Computed values

melt-quenched amorphous InGaZnO$_4$ (quench rate 3 K/ps), Ga atom (bonded to 4 O at 1.83 to 1.86 Å) (the higher in coupling of 2 such), defect-free, melt-quenched sample 7 by r²SCAN with semicore states (remark: such values missed their lab check; a learned potential made the glass) => ⁷¹Ga NMR quadrupolar coupling parameter C_Q 14.2 MHz